Simulation summary

Task: estimate the PET-MAD-S 1.6 (machine-learned potential) result for Mg2NH (Fd-3m).
Answer: bulk modulus B 84 GPa

Task: estimate the HSE06 result for KRbMnF5 (Pmmm).
Answer: bulk modulus B 23 GPa